DFT results

Formula	Symmetry	System	Method	Computed largest energy gap near the Fermi level [eV]	Computed energy gap between occupied and unoccupied states [eV]
B2PN	P-4m2	Se substituting for P, 1 in 8	DFT-PBE	0.459	0.000